Calculations on pyrite-type MgTe2 (Pa-3) with r²SCAN+rVV10 yield a calculated minimum direct band gap of 1.33 eV.
With DFT-HSE06, we obtain for CuAl2AsSe2 (I-4m2) a calculated minimum direct band gap of 1.83 eV, a calculated band-gap energy (incl. SOC) of 1.77 eV, a density ρ of 4.36 g/cm3 and an E_compound − E_competing phases of 15 meV/atom.
With DFT-HSE06, we obtain for MgSeO3 (Pnma) a calculated minimum direct band gap of 5.93 eV.
Calculations on stillwellite-type NdSiBO5 (P31) with DFT-HSE06 (remark: 4f levels left out) yield a calculated minimum direct band gap of 7.26 eV and a calculated band-gap energy (incl. SOC) of 7.19 eV.
Calculations on Sm4N2S3 (C2/m) with DFT-HSE06 (remark: 4f levels left out) yield a calculated minimum direct band gap of 2.16 eV.
Calculations on AgCd2GaSe2S2 (Cm) with DFT-HSE06 yield a calculated minimum direct band gap of 0.98 eV.
With DFT-HSE06, we obtain for ordered AlSb0.5As0.5 (P-4m2) a calculated minimum direct band gap of 1.33 eV and a calculated band-gap energy (incl. SOC) of 1.14 eV.
Calculations on Sr2GeO4 (I4/mmm) with DFT-HSE06 yield a calculated minimum direct band gap of 5.01 eV.
Calculations on Cu2SiSeS2 (Imm2) with DFT-HSE06 yield a calculated minimum direct band gap of 1.35 eV and a calculated band-gap energy (incl. SOC) of 1.27 eV.
Calculations on Ag2GeTeS2 (Imm2) with DFT-HSE06 yield a calculated minimum direct band gap of 0.97 eV.
Calculations on Ca2MnTiO6 (P21/c) with DFT-HSE06 yield a calculated minimum direct band gap of 3.20 eV.
With DFT-HSE06, we obtain for SrAu2O4 (I41/a) a calculated minimum direct band gap of 3.27 eV.
With DFT-HSE06, we obtain for RaGa2O4 (P63) a calculated minimum direct band gap of 4.60 eV.
With DFT-HSE06, we obtain for IO3 (P-1) a calculated minimum direct band gap of 3.52 eV.
With DFT-r2SCAN, we obtain for TiSn3O8 (Cmmm) a calculated minimum direct band gap of 2.64 eV.
With DFT-HSE06, we obtain for K2GeP2 (Ibam) a calculated minimum direct band gap of 2.16 eV.
Calculations on rhombohedral PbNb2O6 (R3m) with DFT-HSE06 yield a calculated minimum direct band gap of 4.04 eV and a calculated band-gap energy (incl. SOC) of 3.97 eV.
With DFT-HSE06, we obtain for Li2HgSiTe4 (I-42m) a calculated minimum direct band gap of 1.57 eV.
Calculations on GaOF (Pmn21) with DFT-HSE06 yield a calculated minimum direct band gap of 4.11 eV and a calculated band-gap energy (incl. SOC) of 4.11 eV.
Calculations on AgZnInSe3 (Cm) with DFT-HSE06 yield a calculated minimum direct band gap of 0.92 eV, a density ρ of 5.49 g/cm3 and an E_compound − E_competing phases of 19 meV/atom.
With HSEsol, we obtain for Sr2Ti3O8 (Cmm2) a calculated minimum direct band gap of 3.59 eV, a calculated band-gap energy (incl. SOC) of 3.13 eV, a density ρ of 4.99 g/cm3 and an E_compound − E_competing phases of 37 meV/atom.
With DFT-HSE06, we obtain for (NO2)TaF6 (Cmmm) a calculated minimum direct band gap of 6.12 eV.
Calculations on RuIn3 (P42/mnm) with DFT-HSE06 yield a calculated minimum direct band gap of 1.08 eV.
With DFT-HSE06, we obtain for NaLa6OsI12 (R-3) a calculated minimum direct band gap of 1.16 eV, a density ρ of 4.87 g/cm3 and an E_compound − E_competing phases of -14 meV/atom.